First-principles data

Crystal	Space group	System	Theory	Remark	Computed band gap Eg [eV]
Y2ScAsN4	Pmm2, orthorhombic	at 2 GPa	HSEsol	doubtful: the step to a band edge, which was taken from another method's bands, may not hold here	0.65